Computed values

DFT (r2SCAN) predicts that Lu4C3 (I-43d, #220) has a formation energy from the elements of -0.47 eV/atom.

r²SCAN+rVV10 gives Cd2SnSiAs4 (I-4, #82) a formation energy from the elements of -0.18 eV/atom.

DFT (r2SCAN) predicts that Sc10TaNb9O40 (C2, #5) has a formation energy from the elements of -3.34 eV/atom.

DFT (PBEsol) predicts that HfTiN2 (P6_3/mmc, #194) has a formation energy from the elements of -1.86 eV/atom.

r²SCAN+U predicts that La3YCr4O16 (P-4, #81) has a formation energy from the elements of -2.77 eV/atom.

DFT (r2SCAN) predicts that IrOs2Te6 (Pnma, #62) has a formation energy from the elements of -0.19 eV/atom.

r²SCAN+rVV10 gives Sb3O3(BO3) (P2_1, #4) a formation energy from the elements of -1.67 eV/atom.

HSE06+D3 predicts that AsTeBr (R3m, #160) has a formation energy from the elements of -0.21 eV/atom.